Calculated properties

With HISS, we obtain for a Se vacancy near the interface of amorphous Al2O3 on monolayer WSe2 (1.6 Å into the monolayer WSe2 from interface 1) (remark: one site in one model; shallow levels aren't counted; includes a wider rearrangement of the stack) a stable defect charge at EF = EV of 1L-WSe2 of 0.00 e and a net charge of the most stable defect state when the Fermi level is aligned with the CBM of the WSe2 monolayer of -1 e.